orthorhombic Na$_2$FeF$_4$ (Pbam) by r2SCAN meta-GGA → computed bandgap 1.19 eV
orthorhombic FrAlHBr$_3$ (P2$_1$2$_1$2$_1$) by HSE06+D3 → computed bandgap 6.40 eV
PbU2O4Cl4 (P21/m) by r2SCAN+rVV10 → computed bandgap 0.96 eV
cubic Cs$_2$LiAgH$_4$ (F$\bar{4}$3m) by HSE06 hybrid DFT → computed bandgap 4.07 eV